First-principles data

hydroxylated monoclinic HfO2(-111), with 2.3 terminal OH and 2.3 bridging OH per nm², after adsorbing 6.1 HCl per nm², 1.31 nm² cell by r2SCAN+rVV10 → mean QTAIM (Bader) atomic charge in the starting surface, surface Hf subsequently bonded to 1 added Cl 2.71 e, final-state mean Bader charge of surface hafnium bonded to 1 added Cl 2.71 e, starting mean length of the surviving Hf–O back bonds at surface Hf to which 1 added Cl will be bonded 2.117 Å, average backbond length to O after the modification for surface Hf bound to 1 of the added Cl (intact backbonds only) 2.142 Å
SiO2(0001) α-quartz slab, initially clean with siloxane termination, following replacement of oxygen by fluorine (2.8 O nm⁻², 2 F for each), in-plane supercell area: 1.44 nm2 by r2SCAN+rVV10 (remark: a rebuilt layer, which a real surface needn't reach) → mean Bader charge before the modification, lifted surface Si bonded to 1 F of the added atoms 3.35 e, mean q_Bader(Si) after modification, lifted surface Si bonded to 1 added F atoms 3.38 e, average length on the unmodified surface of the back bonds to O that stay intact, for surface Si later lifted and bonded to 1 added F 1.606 Å, mean d(Si–O) of intact back bonds after modification (lifted surface Si bearing 1 added F) 1.604 Å